First-principles data

| compound | space group | method | result | experiment |
|---|---|---|---|---|
| Cd2Zr3O | P4132 | r2SCAN+rVV10, with independent particles | optical constant k of the film at 193 nm 2.09; film n at 193 nm 1.37 | - |
| NaB6 | Pm-3m | r2SCAN meta-GGA | mass density 2.04 g/cm^3; E_hull (compound itself excluded from the hull) 36 meV atom⁻¹; density of states at the Fermi level 0.15 per eV per atom | NaB6 (phase not stated): density = 2.12 g/cm³ (300 K, pycnometric) |